Computed values

With r2SCAN, we obtain for 99Ru Mössbauer spectroscopy of cubic TaFeRu₂ (No. 225) an isomer shift against Ru metal (Ru) of -0.14 mm/s and a quadrupole coupling (Ru) of 0.00 mm/s.
With r2SCAN, we obtain for 99Ru Mössbauer spectroscopy of orthorhombic SrRu₂Ga₅ (No. 71) an isomer shift against Ru metal (Ru) of -0.30 mm/s, a quadrupole coupling (Ru) of -0.40 mm/s, a field gradient Vzz (Ru) of -5.16 ×10²¹ V/m² and a field gradient's asymmetry (Ru) of 0.83.
With r2SCAN, we obtain for 99Ru Mössbauer spectroscopy of monoclinic La₂GeRuO₈ (No. 5) an isomer shift against Ru metal (Ru) of 0.32 mm/s, a quadrupole coupling (Ru) of 1.06 mm/s, a field gradient Vzz (Ru) of 13.7 ×10²¹ V/m² and a field gradient's asymmetry (Ru) of 0.46.
Calculations on 99Ru Mössbauer spectroscopy of orthorhombic NiRuIr₂ (No. 47) with r2SCAN yield an isomer shift against Ru metal (Ru) of -0.09 mm/s, a quadrupole coupling (Ru) of -0.04 mm/s, a field gradient Vzz (Ru) of -0.53 ×10²¹ V/m² and a field gradient's asymmetry (Ru) of 0.21.
With r2SCAN, we obtain for 99Ru Mössbauer spectroscopy of orthorhombic NbFeRuIr (No. 47) an isomer shift against Ru metal (Ru) of -0.08 mm/s, a quadrupole coupling (Ru) of -0.49 mm/s, a field gradient Vzz (Ru) of -6.35 ×10²¹ V/m² and a field gradient's asymmetry (Ru) of 0.96.
Calculations on 99Ru Mössbauer spectroscopy of orthorhombic V₂Ru (No. 63) with r2SCAN yield an isomer shift against Ru metal (Ru) of 0.15 mm/s, a quadrupole coupling (Ru) of 0.14 mm/s, a field gradient Vzz (Ru) of 1.79 ×10²¹ V/m² and a field gradient's asymmetry (Ru) of 0.96.
With r2SCAN, we obtain for the 99Ru Mössbauer spectrum of CaNiRuAs2 (I-4m2) an isomer shift against Ru metal (Ru) of -0.46 mm/s, a quadrupole coupling (Ru) of -0.02 mm/s, a field gradient Vzz (Ru) of -0.21 ×10²¹ V/m² and a field gradient's asymmetry (Ru) of 0.00.
Calculations on 99Ru Mössbauer spectroscopy of cubic NbMnRuRh (No. 216) with r2SCAN yield an isomer shift against Ru metal (Ru) of -0.17 mm/s and a quadrupole coupling (Ru) of 0.00 mm/s.